DFT results

| formula | symmetry | functional | result |
|---|---|---|---|
| Sr2LaYO8 | Cm, #8 | PBEsol | mean distance from La to its 4 nearest neighbours 2.324 Å; mean distance from Y to its 4 nearest neighbours 2.212 Å |
| LaLu5Nb2O14 | C2/m | HSE06 | mean distance from La to its 4 nearest neighbours 2.443 Å; mean distance from Lu to its 4 nearest neighbours 2.234 Å |